{"formula": "MoFePtNi", "case": "(100) film, about 7 Å thick, with Mn for the outermost Fe", "xc": "PBEsol", "DOS near EF (about ±0.2 eV) [states/eV per atom]": 0.974, "spin polarization ratio near the Fermi energy [%]": -12.23, "max. atomic spin moment ms [Bohr magnetons]": 3.738}
{"formula": "Nb3Ru", "case": "(010) film, about 9 Å thick ({110} on the underlying cubic axes), with V for the outermost Nb", "xc": "HSE06", "remark": "doubtful", "DOS near EF (about ±0.2 eV) [states/eV per atom]": 0.739}
{"formula": "(100)-oriented SrMgAg₅ surface", "sg": "I4̄m2, no. 119", "case": "10.8 Å slab", "xc": "r²SCAN+SOC", "DOS near EF (about ±0.2 eV) [states/eV per atom]": 0.401}
{"formula": "TaPtCuZn", "sg": "F-43m", "xc": "HSE06", "DOS near EF (about ±0.2 eV) [states/eV per atom]": 0.165, "average band velocity magnitude at EF [10⁵ m/s]": 2.917}
{"formula": "(110)-oriented Zr₃Fe surface", "sg": "P4/mmm, no. 123", "case": "6.8 Å slab", "xc": "HSE06", "DOS near EF (about ±0.2 eV) [states/eV per atom]": 0.653, "spin polarization ratio near the Fermi energy [%]": -19.76}
{"formula": "(001)-oriented PtSbTe surface", "sg": "P2₁3, no. 198", "case": "13.1 Å slab", "xc": "PBEsol", "DOS near EF (about ±0.2 eV) [states/eV per atom]": 0.355}
{"formula": "Sc5HfZn6", "case": "(010) film, about 14 Å thick ({110} on the underlying cubic axes)", "xc": "HSEsol", "DOS near EF (about ±0.2 eV) [states/eV per atom]": 0.710}
{"formula": "VWPd₄", "sg": "P4/mmm, no. 123", "xc": "r²SCAN+SOC", "DOS near EF (about ±0.2 eV) [states/eV per atom]": 0.836}
{"formula": "(101̄0)-oriented Ti₃TaNb₂Ru₆ surface", "sg": "P3̄m1, no. 164", "case": "3.8 Å slab", "xc": "r2SCAN", "remark": "doubtful", "DOS near EF (about ±0.2 eV) [states/eV per atom]": 0.871}
{"formula": "(001)-oriented RuRh₂ surface", "sg": "I4/mmm, no. 139", "case": "5.7 Å slab", "xc": "MS-PBEl", "DOS near EF (about ±0.2 eV) [states/eV per atom]": 1.261}
{"formula": "TaW₆", "case": "(101̄0) surface slab, slab thickness ca. 10 Å, Miller indices {541} in the underlying cubic lattice, Nb substitution at the outermost W positions", "xc": "r2SCAN", "DOS near EF (about ±0.2 eV) [states/eV per atom]": 0.688}
{"formula": "Ti4NbN4", "sg": "I4/m", "case": "(100) surface, 6.7 Å film", "xc": "HSE06", "DOS near EF (about ±0.2 eV) [states/eV per atom]": 0.401}